When ZnSnO2 [P4mm] (at 2 GPa) is calculated with rev-vdW-DF2, the volume per atom is 15.9 Å³/atom.